triclinic CuWO4; r²SCAN+rVV10; bulk modulus 133 GPa; vs measured: bulk modulus 139 GPa